PET-OMat-S (machine-learned potential) run on BaAl5 in P6/mmm (remark: without LO-TO splitting) finished: top optical phonon = 304 cm⁻¹
HSE06 run on NiRhF6 in No. 148, +2.4% (0001) biaxial strain, out-of-plane dimension fixed finished: largest spin moment on one atom = 1.793 μB
PBEsol run on Hf4AuGeC2 in P-6m2 finished: energy of formation = -0.83 eV per atom
r²SCAN run on NaRuF6 in No. 148, (0001) plane strained biaxially by -0.5% finished: strain normal to the (0001) plane = 0.382 %